crystal & symmetry & case & functional & density of states within about 0.4 eV of the Fermi level [states/eV per atom] \\
\hline
In2PI & P3m1, #156 & 4.5 GPa & LDA & 0.244 \\